FeLa₂LiO₆ (space group R3̄), Ba_La, substituted fraction x = 1/8 by DFT (PBEsol) (remark: not the ground state) → total magnetization of the cell 13 μB, maximum atom-resolved spin moment 2.209 μB
Zn₃CdMg₄O₈ (space group P1), V_Zn× (site 2 of 3), periodic cell with 32 atoms by DFT (PBEsol) → total magnetization of the cell 2 μB, maximum atom-resolved spin moment 0.327 μB
La3NTe3 (space group C2/m), P substituting for Te (next to 5 La and 1 Te), 5.56% P by r2SCAN meta-GGA → total magnetization of the cell 1 μB, maximum atom-resolved spin moment 0.377 μB
monoclinic gallium(III) sulfide, Be_Ga (site 2 of 2), substituted fraction x = 1/12 by r2SCAN meta-GGA (remark: doubtful) → total magnetization of the cell 0.333 μB, maximum atom-resolved spin moment 0.113 μB
TiMoCoAl (space group F-43m), Nb substituting for Ti, 25% Nb by DFT (PBEsol) (remark: doubtful) → total magnetization of the cell 8.998 μB
chalcopyrite zinc silicon phosphide, Bi_Si, substituted fraction x = 1/8 by PBEsol+D3 (remark: doubtful) → total magnetization of the cell 0.000 μB, maximum atom-resolved spin moment 0.000 μB
akimotoite (magnesium metasilicate), C_O, substituted fraction x = 1/42 by r2SCAN meta-GGA (remark: doubtful: the cell isn't fully relaxed) → total magnetization of the cell 2 μB, maximum atom-resolved spin moment 0.974 μB
orthorhombic copper germanate, Bi_Ge, doped with 12.5% bismuth by HLE16 (remark: not the ground state; doubtful: the moment doesn't fit the electron count, so bands are partly filled on this k-mesh) → total magnetization of the cell 1.646 μB, maximum atom-resolved spin moment 0.152 μB
BaTiO3 (space group C2221), Y substituting for Ba (site 1 of 2), 1 in 6 by AM05 (remark: doubtful) → total magnetization of the cell 0.002 μB, maximum atom-resolved spin moment 0.001 μB
PbBi₂CdO₆ (space group R3), F_O (site 1 of 2), substituted fraction x = 1/24 by vdW-DF2 → total magnetization of the cell 1 μB, maximum atom-resolved spin moment 0.203 μB
CaP4 (space group P21/c), neutral P vacancy (3-fold site), 30-atom cell by LAK → total magnetization of the cell 1 μB, maximum atom-resolved spin moment 0.258 μB
B3 beryllium sulfide, Mn_Be, substituted fraction x = 1/27 by r2SCAN+rVV10 → total magnetization of the cell 5 μB, maximum atom-resolved spin moment 4.164 μB
Al₂BiLaO₆ (space group R3), Ti_Bi, substituted fraction x = 1/4 by r2SCAN+rVV10 → total magnetization of the cell 1 μB, maximum atom-resolved spin moment 0.804 μB
cubic Hf3N4 (space group I-43d), Li substituting for Hf, 1 in 12 by optB88-vdW (remark: doubtful) → total magnetization of the cell 0.240 μB, maximum atom-resolved spin moment 0.034 μB
Mo₂BaF₈ (space group Immm), V_F× (site 1 of 3), periodic cell with 33 atoms by DFT (PBEsol) (remark: not the ground state) → total magnetization of the cell 19 μB, maximum atom-resolved spin moment 1.983 μB
alpha-vanadium pentoxide, H_O (1-fold site), doped with 10% hydrogen by r2SCAN meta-GGA → total magnetization of the cell 1 μB, maximum atom-resolved spin moment 0.448 μB
NbBr2I2 (space group Immm), Se substituting for Br, 1 in 12 by TASK → total magnetization of the cell 0.998 μB, maximum atom-resolved spin moment 0.705 μB
LaK₂O₆At (space group Fm3̄m), Te_At, substituted fraction x = 1/4 by HSE06 hybrid DFT → total magnetization of the cell 1 μB, maximum atom-resolved spin moment 0.137 μB
Ga4Al3AsSb6 (space group P1), neutral Ga vacancy (site 4 of 4), 42-atom cell by r2SCAN meta-GGA (remark: doubtful: the moment doesn't fit the electron count, so bands are partly filled on this k-mesh) → total magnetization of the cell 1.217 μB, maximum atom-resolved spin moment 0.139 μB
BGe₅N₈ (space group P1), pair in the close arrangement by PBEsol+D3 (remark: doubtful: the moment doesn't fit the electron count, so bands are partly filled on this k-mesh) → total magnetization of the cell 1.5 μB, maximum atom-resolved spin moment 0.558 μB
2H-copper aluminum oxide, Pt_Cu, substituted fraction x = 1/8 by vdW-DF-cx+U+SOC → total magnetization of the cell 0.960 μB, maximum atom-resolved spin moment 0.275 μB, maximum absolute local orbital moment 0.170 μB
CaRuO4 (space group I41), neutral O interstitial, 24-atom cell by rMS-RPBEl → total magnetization of the cell 0.000 μB, maximum atom-resolved spin moment 1.071 μB
USrBa₂O₆ (space group R3̄), V_Ba×, periodic cell with 30 atoms by r2SCAN meta-GGA → total magnetization of the cell 2 μB, maximum atom-resolved spin moment 0.180 μB
ZrGeSiN₄ (space group I2₁2₁2₁), Bi_Ge, substituted fraction x = 1/4 by r2SCAN meta-GGA (remark: doubtful) → total magnetization of the cell 0.500 μB, maximum atom-resolved spin moment 0.116 μB